| compound | symmetry | system | functional | remark | defect formation energy E^f for a mid-gap Fermi level [eV] | ground-state defect charge for EF − EV = Eg/2 [e] | formation energy (charge 0, Fermi level at VBM) [eV] |
|---|---|---|---|---|---|---|---|
| rock-salt PbSe | Fm-3m | Te substitutional on Se, atoms exchanged with reservoirs of the pure elements | HSE06 hybrid DFT | not checked against measurements | 0.47 | 0.00 | 0.47 |